| formula | symmetry | system | functional | result |
|---|---|---|---|---|
| Pt$_{4}$Co$_{4}$Ge | No. 139 | - | LDA | net magnetization 0.76 Bohr magnetons per atom |
| vacancy-ordered double perovskite Rb2SnCl6 | Fm-3m | on the lattice of Cs2SnCl6 | PBEsol | ⟨d$_{NN}$⟩ 2.717 Å; Rb-site bond length averaged over the 12 nearest neighbours 3.653 Å |